Simulation summary

Calculations on the reaction [C4H9S]* + MoO2Cl2 → Cl* + [C4H9S]MoO2Cl at a full inhibitor layer of butanethiol (bound by BuSH → C4H9S* + ½ H2; 5.4 per nm²), less one molecule per cell, on clean (111) facet of Pt (cell footprint 1.67 nm², gas pressure set to 10 Pa) with transition-state theory on optB88-vdW//r2SCAN+rVV10 (remark: not checked against measurements; from a constrained structure, not a true saddle; the adsorbed precursor is ionized, so this holds only at about one per cell; the products lie above the transition state; the top may be a constrained point on the way into the layer; with estimated vibrations) yield an Arrhenius activation energy for reaction from the adsorbed state (400 °C) of 1.06 eV and a log10[k(400 °C)/s⁻¹] for the adsorbed precursor state reacting of 4.2. Calculations on the reaction [C2H5O]* + Hf(NMe2)4 → NMe2* + [C2H5O]Hf(NMe2)3 (Hf(NMe2)4 = tetrakis(dimethylamido)hafnium) at a full inhibitor layer of ethanol (bound by EtOH + OH* → C2H5O* + H2O; 5.6 per nm²) on Cu$_{2}$O(100) with 5.6×10¹⁴ cm⁻² bridging OH (copper native oxide model) (cell footprint 1.43 nm², gas pressure set to 10 Pa) with transition-state theory on HSE06-D3(BJ)//r2SCAN+rVV10 (remark: not checked against measurements; a higher saddle may lie on the way; from a constrained structure, not a true saddle; with estimated vibrations) yield an Arrhenius activation energy for reaction from the adsorbed state (250 °C) of 2.45 eV, a log10[k(250 °C)/s⁻¹] for the adsorbed precursor state reacting of -13.7 and a decadic logarithm of the reaction probability per incident molecule at 250 °C of -27.6. Calculations on the reaction C2H3O2* + H2 → AcOH + H* at a full inhibitor layer of acetic acid (bound by AcOH → C2H3O2* + ½ H2; 7.6 per nm²) on bare Ru(0001) (1.57 nm² cell, gas at 10 Pa) with transition-state theory on optB88-vdW//r2SCAN+rVV10 (remark: r2SCAN+rVV10 missed its lab check on layers' densities and losses; includes a rearrangement of the surface) yield an Arrhenius activation energy for reaction from the adsorbed state (250 °C) of 1.42 eV and a log10[k(250 °C)/s⁻¹] for the adsorbed precursor state reacting of -0.9. With transition-state theory on rev-vdW-DF2//r2SCAN+rVV10, we obtain for the reaction F* + SiMe3(NMe2) → NMe2* + SiMe3F (SiMe3(NMe2) = (dimethylamino)trimethylsilane) on amorphous Al$_{2}$O$_{3}$ with 7.2 × 10¹⁴ F atoms/cm² (cell footprint 1.11 nm², gas pressure set to 10 Pa) (remark: this method missed its lab check on sticking probabilities; one patch of a glass that a learned potential made; other bonds change too; the slab has a lower form) an Arrhenius activation energy for reaction from the adsorbed state (250 °C) of 1.77 eV, a log10[k(250 °C)/s⁻¹] for the adsorbed precursor state reacting of -3.7, a log10(k_−1/s⁻¹) for the reverse step at 250 °C of 7.6 and a decadic logarithm of the reaction probability per incident molecule at 250 °C of -8.1. Calculations on the reaction O-H* + HfCl4 → O-HfCl3* + HCl at a full inhibitor layer of aniline (bound by aniline + OH* → C6H6N* + H2O; 2.3 per nm²), less one molecule per cell, on hydroxylated monoclinic ZrO2(-111), with 4.5 bridging OH per nm² (1.33 nm² cell, gas at 10 Pa) with transition-state theory on HSE06-D3(BJ)//r2SCAN+rVV10 (remark: not checked against measurements; from a constrained structure, not a true saddle; the true top may be higher; with estimated vibrations) yield an Arrhenius activation energy for reaction from the adsorbed state (250 °C) of 0.99 eV, a log10[k(250 °C)/s⁻¹] for the adsorbed precursor state reacting of 3.5 and a decadic logarithm of the reaction probability per incident molecule at 250 °C of 0.0. Calculations on the reaction [C2H3O2]* + Mo(NtBu)2(NMe2)2 → NMe2* + [C2H3O2]Mo(NtBu)2(NMe2)* (Mo(NtBu)2(NMe2)2 = bis(tert-butylimido)bis(dimethylamido)molybdenum) at a full inhibitor layer of acetic acid (bound by AcOH → C2H3O2* + ½ H2; 5.6 per nm²), less one molecule per cell, on TiN(100) (clean surface) (cell footprint 1.78 nm², gas pressure set to 10 Pa) with transition-state theory on r2SCAN+rVV10 (remark: not checked against measurements; other bonds change too; with estimated vibrations) yield an Arrhenius activation energy for reaction from the adsorbed state (250 °C) of 2.09 eV, a log10 of the first-order pre-exponential factor for reaction of the adsorbed species in s⁻¹ at 250 °C of 8.6, a log10[k(250 °C)/s⁻¹] for the adsorbed precursor state reacting of -11.5, a log10(k_−1/s⁻¹) for the reverse step at 250 °C of 0.8 and a log₁₀ of the forward reaction rate per surface site (s⁻¹) at 250 °C, back reaction ignored of -17.3. Calculations on the reaction HfCl4 → HfCl3* + Cl* at a full inhibitor layer of diethyl sulfide (bound by Et2S → C4H9S* + ½ H2; 2.7 per nm²), less one molecule per cell, on clean (111) facet of Cu (cell footprint 1.48 nm², gas pressure set to 10 Pa) with transition-state theory on r2SCAN+rVV10 (remark: not checked against measurements; the inhibitors move aside, over an unknown barrier; with estimated vibrations) yield an Arrhenius activation energy for reaction from the adsorbed state (250 °C) of 0.20 eV, a log10 of the first-order pre-exponential factor for reaction of the adsorbed species in s⁻¹ at 250 °C of 13.1, a log10[k(250 °C)/s⁻¹] for the adsorbed precursor state reacting of 11.2, a log10(k_−1/s⁻¹) for the reverse step at 250 °C of 11.2 and a log₁₀ of the forward reaction rate per surface site (s⁻¹) at 250 °C, back reaction ignored of 4.1. Calculations on the reaction O-[C5H13O2Si]* + RuCp2 → O-Ru(C5H5)* + [C5H13O2Si]C5H5 (RuCp2 = bis(cyclopentadienyl)ruthenium) at a full inhibitor layer of trimethoxy(propyl)silane (bound by Si(nPr)(OMe)3 + H* → SiC5H13O2* + CH4O; 2.8 per nm²) on amorphous SiO$_{2}$ with 4.1 OH/nm² (cell footprint 1.45 nm², gas pressure set to 10 Pa) with transition-state theory on ωB97M-V//r2SCAN+rVV10 (remark: not checked against measurements; from a constrained structure, not a true saddle; one patch of a glass that a learned potential made; the slab has a lower form; with estimated vibrations) yield an Arrhenius activation energy for reaction from the adsorbed state (250 °C) of 5.26 eV, a log10[k(250 °C)/s⁻¹] for the adsorbed precursor state reacting of -39.1 and a decadic logarithm of the reaction probability per incident molecule at 250 °C of -51.0. With transition-state theory on rev-vdW-DF2//r2SCAN+rVV10, we obtain for the reaction [C4H12NSi]* + Ru(tmm)(CO)3 → [C4H12NSi]Ru(tmm)(CO)2* + CO (Ru(tmm)(CO)3 = tricarbonyl(trimethylenemethane)ruthenium) at a full inhibitor layer of bis(dimethylamino)dimethylsilane (bound by SiMe2(NMe2)2 + H* → SiC4H12N* + C2H7N; 2.0 per nm²) on β-Si$_{3}$N$_{4}$(0001) slab carrying 6.0 OH and 6.0 NH surface groups per nm² (cell footprint 1.50 nm², gas pressure set to 10 Pa) (remark: not checked against measurements; an unconfirmed saddle; the slab has a lower form; with estimated vibrations) an Arrhenius activation energy for reaction from the adsorbed state (250 °C) of 1.81 eV, a log10[k(250 °C)/s⁻¹] for the adsorbed precursor state reacting of -4.6, a log10(k_−1/s⁻¹) for the reverse step at 250 °C of 6.2 and a decadic logarithm of the reaction probability per incident molecule at 250 °C of -19.8. With transition-state theory on r2SCAN+rVV10, we obtain for the reaction O-[C3H9Si]* + MoO2Cl2 → O-MoOCl2(O[C3H9Si])* at a full inhibitor layer of (dimethylamino)trimethylsilane (bound by SiMe3(NMe2) + H* → SiC3H9* + C2H7N; 3.4 per nm²) on amorphous TiO$_{2}$ with 4.1 OH/nm² (cell footprint 1.46 nm², gas pressure set to 10 Pa) (remark: not checked against measurements; one patch of a glass that a learned potential made; with estimated vibrations) an Arrhenius activation energy for reaction from the adsorbed state (400 °C) of 1.17 eV, a log10 of the first-order pre-exponential factor for reaction of the adsorbed species in s⁻¹ at 400 °C of 11.7, a log10[k(400 °C)/s⁻¹] for the adsorbed precursor state reacting of 2.9, a log10(k_−1/s⁻¹) for the reverse step at 400 °C of 2.7 and a log₁₀ of the forward reaction rate per surface site (s⁻¹) at 400 °C, back reaction ignored of -7.0. Calculations on the reaction [C4H11O3P]* + Ru(tmm)(CO)3 → [C4H11O3P]Ru(tmm)(CO)2* + CO (Ru(tmm)(CO)3 = tricarbonyl(trimethylenemethane)ruthenium) at a full inhibitor layer of butylphosphonic acid (bound by BuPO3H2 + OH* → PC4H10O3* + H2O; 3.3 per nm²) on amorphous HfO2 with 6.7 OH per nm² (1.19 nm² cell, gas at 10 Pa) with transition-state theory on r2SCAN+rVV10 (remark: not checked against measurements; one patch of a glass that a learned potential made; with estimated vibrations) yield an Arrhenius activation energy for reaction from the adsorbed state (250 °C) of 2.30 eV, a log10 of the first-order pre-exponential factor for reaction of the adsorbed species in s⁻¹ at 250 °C of 13.2, a log10[k(250 °C)/s⁻¹] for the adsorbed precursor state reacting of -8.9, a log10(k_−1/s⁻¹) for the reverse step at 250 °C of 9.0, an Arrhenius-form activation energy for release of the gaseous product from the surface at 250 °C of 0.10 eV and a log10 of the frequency factor for desorption of the gaseous product in s⁻¹ at 250 °C of 13.9. With transition-state theory on rev-vdW-DF2//r2SCAN+rVV10, we obtain for the reaction HfCp(NMe2)3 → C11H22HfN3* + H* (by C-H scission; HfCp(NMe2)3 = (cyclopentadienyl)tris(dimethylamido)hafnium) at a full inhibitor layer of ethanethiol (bound by EtSH → C2H5S* + ½ H2; 6.1 per nm²) on clean (110) facet of W (cell footprint 1.48 nm², gas pressure set to 10 Pa) (remark: not checked against measurements; an unconfirmed saddle; with estimated vibrations) an Arrhenius activation energy for reaction from the adsorbed state (250 °C) of 2.68 eV, a log10[k(250 °C)/s⁻¹] for the adsorbed precursor state reacting of -17.6 and a decadic logarithm of the reaction probability per incident molecule at 250 °C of -34.7. With transition-state theory on r2SCAN+rVV10, we obtain for the reaction PH2(tBu) → PH(tBu)* + H* (PH2(tBu) = (tert-butyl)phosphine) on unpassivated, adsorbate-free p(2x2) Si(100) with asymmetric surface dimers (cell footprint 1.18 nm², gas pressure set to 10 Pa) (remark: this method missed its lab check on sticking probabilities; a lower path may exist) an Arrhenius activation energy for reaction from the adsorbed state (250 °C) of 0.43 eV, a log10 of the first-order pre-exponential factor for reaction of the adsorbed species in s⁻¹ at 250 °C of 12.9, a log10[k(250 °C)/s⁻¹] for the adsorbed precursor state reacting of 8.8, a log10(k_−1/s⁻¹) for the reverse step at 250 °C of 3.0 and a log₁₀ of the forward reaction rate per surface site (s⁻¹) at 250 °C, back reaction ignored of 4.4. With transition-state theory on ωB97M-V//r2SCAN+rVV10, we obtain for the reaction [C6H5N]H* + Ru(EtCp)2 → [C6H5N]Ru(EtCp)* + EtCpH (Ru(EtCp)2 = bis(ethylcyclopentadienyl)ruthenium) at a full inhibitor layer of aniline (bound by aniline + OH* → C6H6N* + H2O; 3.9 per nm²) on amorphous Ta$_{2}$O$_{5}$ with 4.7 OH/nm² (cell footprint 1.27 nm², gas pressure set to 10 Pa) (remark: not checked against measurements; a higher saddle may lie on the way; a spectator ligand has slipped on or left its metal; an unconfirmed saddle; one patch of a glass that a learned potential made; the slab has a lower form; with estimated vibrations) an Arrhenius activation energy for reaction from the adsorbed state (250 °C) of 4.28 eV, a log10[k(250 °C)/s⁻¹] for the adsorbed precursor state reacting of -29.2, a log10(k_−1/s⁻¹) for the reverse step at 250 °C of 8.1 and a decadic logarithm of the reaction probability per incident molecule at 250 °C of -40.1. Calculations on the reaction Ru(tmm)(CO)3 → C7H5O3Ru* + H* (by C-H scission; Ru(tmm)(CO)3 = tricarbonyl(trimethylenemethane)ruthenium) at a full inhibitor layer of butanethiol (bound by BuSH → C4H9S* + ½ H2; 5.9 per nm²), less one molecule per cell, on clean (110) facet of Mo (cell footprint 1.54 nm², gas pressure set to 10 Pa) with transition-state theory on optB88-vdW//r2SCAN+rVV10 (remark: not checked against measurements; an unconfirmed saddle; with estimated vibrations) yield an Arrhenius activation energy for reaction from the adsorbed state (250 °C) of 0.87 eV, a log10[k(250 °C)/s⁻¹] for the adsorbed precursor state reacting of 2.3, a log10(k_−1/s⁻¹) for the reverse step at 250 °C of 6.4 and a decadic logarithm of the reaction probability per incident molecule at 250 °C of -11.0. Calculations on the reaction Ru(tmm)(CO)3 → Ru(tmm)(CO)2* + CO (Ru(tmm)(CO)3 = tricarbonyl(trimethylenemethane)ruthenium) at a full inhibitor layer of acetic acid (bound by AcOH + OH* → C2H3O2* + H2O; 4.1 per nm²) on amorphous MoO$_{3}$ with an OH density of 4.1 nm⁻², as a model of native Mo oxide (cell footprint 1.46 nm², gas pressure set to 10 Pa) with transition-state theory on rev-vdW-DF2//r2SCAN+rVV10 (remark: not checked against measurements; a structure isn't fully relaxed; from a constrained structure, not a true saddle; one patch of a glass that a learned potential made; the reference layer relaxed to a lower form; with estimated vibrations) yield an Arrhenius activation energy for reaction from the adsorbed state (250 °C) of 1.66 eV, a log10[k(250 °C)/s⁻¹] for the adsorbed precursor state reacting of -2.6 and a log10(k_−1/s⁻¹) for the reverse step at 250 °C of 6.8.